Computed values

| Formula | Space group | Functional | States at the Fermi level [per eV per atom] |
|---|---|---|---|
| La6GaSn | P4/mmm | DFT-r2SCAN | 1.16 |